Formula, Case, Functional, Remark, Adsorption energy (negative if bound) [eV], Change in adsorption energy from the clean surface (positive if weaker) [eV]
HCHO on Cl-precovered Ir(111) (7.8 Cl/nm²), 1.03 nm² cell, RPBE//rev-vdW-DF2, "the same calculation in rev-vdW-DF2 missed its lab check on clean surfaces; the layer rearranges into a higher form than its reference, and a lower one may exist; an adsorbed state may be short-lived; the search may have missed a lower arrangement of the layer", 0.61, 0.87
(CH3)2NNH2 adsorbed on Ru(0001) precovered with 9.8 O per nm², 1.02 nm² cell, rev-vdW-DF2, this method missed its lab check on clean surfaces, -2.01, -0.20